Simulation summary

Task: estimate the ωB97M-V/SMD//B3LYP-D4 result for the first intermediate in the aqueous cleavage of the In-O bond of In(OH)2(H2O)-OIn(OH)2(H2O) (a cluster model of In2O3) by acetic acid (3 further explicit waters, etchant at 1 mol/L, a path on which the metal first binds the new group; at this point: with the bond whole and a new group other than water on the metal).
Answer: In-O Wiberg bond order (bond to the leaving group) 0.35, central In atomic charge (IAO) 1.55 e and net atomic charge of the leaving O from IAO population analysis -0.90 e